{"formula": "one Ga atom on free-standing monolayer 1H-WSe2 with O in place of one Se of the upper face", "case": "where it lands from above", "xc": "r2SCAN+rVV10", "Bader partial charge of gallium [e]": 0.73, "r_min(Ga–O) [angstrom]": 2.03}
{"formula": "wurtzite GaN", "sg": "P63mc", "case": "defect pair of a substitutional Al impurity at the Ga site and an interstitial Be atom, charge +2", "xc": "r2SCAN meta-GGA", "⟨q_Bader⟩ over 2 Ga atoms at 3.3 Å from the defect centre [e]": 1.62, "q_Bader(Ga) for one atom 3.7 Å from the defect center [e]": 1.60, "⟨q_Bader⟩ over 2 N atoms at 3.8 Å from the defect centre [e]": -1.61, "q_Bader(Ga) for one atom 4.1 Å from the defect center [e]": 1.62}
{"formula": "β-Ga2O3", "case": "defect pair of a substitutional S impurity at the O site and a substitutional S impurity at the O site, charge +2, on the O site with 3 Ga at 1.84 to 1.94 Å", "xc": "r2SCAN meta-GGA", "⟨q_Bader⟩ over 2 Ga atoms at 2.6 Å from the defect centre [e]": 1.81, "⟨q_Bader⟩ over 2 Ga atoms at 2.7 Å from the defect centre [e]": 1.92, "⟨q_Bader⟩ over 4 O atoms at 2.8 Å from the defect centre [e]": -1.29, "⟨q_Bader⟩ over 2 O atoms at 3.4 Å from the defect centre [e]": -1.30, "⟨q_Bader⟩ over 2 Ga atoms at 3.5 Å from the defect centre [e]": 1.94, "⟨q_Bader⟩ over 2 O atoms at 3.7 Å from the defect centre [e]": -1.29}
{"formula": "clean In0.5Ga0.5As(110)", "case": "surface Ga atom (bonded to 3 As, and to O of the adsorbate; 2.6 Å below the adsorbate-free surface's top heavy atom) beside intact adsorbed O2, coverage 0.69 per nm²", "xc": "r2SCAN on r2SCAN+rVV10 geometries", "remark": "the alloy is an ordered stand-in; a bond of the surface opens", "initial-state Bader charge of Ga (no core hole) [e]": 1.00, "Q_Bader of Ga (final state, incl. core-hole charge) [e]": 0.99}
{"formula": "bare α-Al2O3(0001)", "case": "Ga atom (bonded to 3 Cl, and to 3 O of the surface) of intact adsorbed GaCl3, coverage 0.73 per nm²", "xc": "r2SCAN on r2SCAN+rVV10 geometries", "initial-state Bader charge of Ga (no core hole) [e]": 1.82, "Q_Bader of Ga (final state, incl. core-hole charge) [e]": 2.11, "extra electrons in the adsorbate's Bader volumes with the core hole relative to the ground state (overestimate of charge transfer)": 0.35}
{"formula": "single interstitial Ga atom in a-Y2O3", "case": "charge 0, mean over cells' lowest sites", "xc": "r2SCAN meta-GGA", "remark": "a learned potential made the glass", "Bader partial charge of gallium [e]": 0.13, "total spin moment of the cell [μ_B]": 1}
{"formula": "zinc-blende GaP", "case": "defect pair of a substitutional Cd impurity at the Ga site and a substitutional O impurity at the P site, charge -2, atom: Ga with 3 P at 2.42 to 2.53 Å, 1 Cd at 2.79 Å and 1 O at 2.90 Å, 2.8 Å from the defect", "xc": "r2SCAN meta-GGA", "ground-state partial charge on gallium from Bader analysis [e]": 0.45, "change in Ga Bader charge relative to the perfect crystal [e]": -0.35}